Simulation summary

We ran r2SCAN shifted to the HSE06 gap on In$_{3}$O$_{3}$N [#166] and found that its index of refraction at 589 nm for light polarized perpendicular to the c-axis is 2.32 and its refractive index for 589 nm light polarised parallel to the c-axis is 2.36. When C$_{15}$H$_{15}$FN$_{4}$O$_{2}$S$_{2}$ [#2] is calculated with r2SCAN+rVV10 shifted to the HSE06 gap, the refractive index at 589 nm in a direction 40° from the a axis is 1.74, the refractive index (589 nm, 34° from c) is 1.83 and the refractive index n at 8° from [010] (λ = 589 nm) is 1.91. When LaZnGeBr [R-3m] is calculated with r2SCAN+rVV10 shifted to the HSE06 gap, the index of refraction at 589 nm for light polarized perpendicular to the c-axis is 3.71 and the refractive index for 589 nm light polarised parallel to the c-axis is 4.48. When BaLaAuSe$_{3}$ [#11] is calculated with r2SCAN+rVV10 shifted to the HSE06 gap, the refractive index along the b axis at 589 nm is 2.94, the refractive index for 589 nm light polarised parallel to the c-axis is 2.93 and the RI (589 nm, ⊥ bc plane) is 3.09. When Tl$_{2}$TeOF$_{4}$ [#63] is calculated with r2SCAN+rVV10 shifted to the HSE06 gap, the refractive index n$_{a}$ at 589 nm is 1.96, the refractive index along the b axis at 589 nm is 1.96 and the refractive index for 589 nm light polarised parallel to the c-axis is 1.99. When TlRuV$_{2}$O$_{8}$ [#12] is calculated with r2SCAN shifted to the HSE06 gap, the refractive index at 589 nm in a direction 14° from the a axis is 2.47, the refractive index (589 nm, 19° from c) is 2.71 and the refractive index n at 23° from [010] (λ = 589 nm) is 2.86. We ran r2SCAN+rVV10 shifted to the HSE06 gap on C13H11Cl2N3O3 [P21] and found that its refractive index at 589 nm in a direction 23° from the a axis is 1.58, its refractive index along the b axis at 589 nm is 2.00 and its refractive index (589 nm, 28° from c) is 2.31. We ran r2SCAN shifted to the HSE06 gap on Ag$_{3}$RuO$_{4}$ [#91] and found that its index of refraction at 589 nm for light polarized perpendicular to the c-axis is 3.87 and its refractive index for 589 nm light polarised parallel to the c-axis is 3.73. We ran r2SCAN shifted to the HSE06 gap + spin-orbit coupling on YbBPO$_{5}$ [#154] and found that its index of refraction at 589 nm for light polarized perpendicular to the c-axis is 1.73 and its refractive index for 589 nm light polarised parallel to the c-axis is 1.74. We ran r2SCAN+rVV10 shifted to the HSE06 gap on Rb2Pd3Se4 [Fddd] and found that its refractive index n$_{a}$ at 589 nm is 3.33, its refractive index along the b axis at 589 nm is 3.27 and its refractive index for 589 nm light polarised parallel to the c-axis is 3.91. We ran r2SCAN shifted to the HSE06 gap on ZnScGaO$_{4}$ [#74] and found that its refractive index n$_{a}$ at 589 nm is 1.96, its refractive index along the b axis at 589 nm is 1.99 and its refractive index for 589 nm light polarised parallel to the c-axis is 1.96. When AcNbVO$_{6}$ [#5] is calculated with r2SCAN+U shifted to the HSE06 gap, the refractive index (589 nm, 26° from c) is 2.04, the refractive index along the b axis at 589 nm is 2.13 and the refractive index at 589 nm in a direction 27° from the a axis is 2.23. We ran r2SCAN+U shifted to the HSE06 gap on ZnNiCoF$_{6}$ [#163] and found that its index of refraction at 589 nm for light polarized perpendicular to the c-axis is 1.58 and its refractive index for 589 nm light polarised parallel to the c-axis is 1.55. We ran r2SCAN shifted to the HSE06 gap on Ba$_{2}$OF$_{2}$ [#72] and found that its refractive index n$_{a}$ at 589 nm is 1.69, its refractive index along the b axis at 589 nm is 1.67 and its refractive index for 589 nm light polarised parallel to the c-axis is 1.70. When CeHS [#194] is calculated with r2SCAN shifted to the HSE06 gap, the index of refraction at 589 nm for light polarized perpendicular to the c-axis is 2.84 and the refractive index for 589 nm light polarised parallel to the c-axis is 2.64. We ran r2SCAN shifted to the HSE06 gap on CaRhF$_{6}$ [#148] and found that its index of refraction at 589 nm for light polarized perpendicular to the c-axis is 1.72 and its refractive index for 589 nm light polarised parallel to the c-axis is 1.80.